Computed values

Crystal & Symmetry & System & Functional & Calculated band gap [eV] \\
\hline
Fe2CoPd & P4/mmm & -1.5% biaxial strain in the (001) plane, other dimensions held & PBEsol & 0.00 \\